Simulation summary

Calculations on AuCu [#221] with OFR2 (remark: doubtful: it includes the strain energy of another functional's geometry) yield a structural energy difference relative to the I41/amd form of -12.79 meV atom⁻¹.

With HSE12, we obtain for scheelite-type YVO4 (remark: doubtful: it includes the strain energy of another functional's geometry) a structural energy difference relative to the I41/amd form of 43.33 meV atom⁻¹.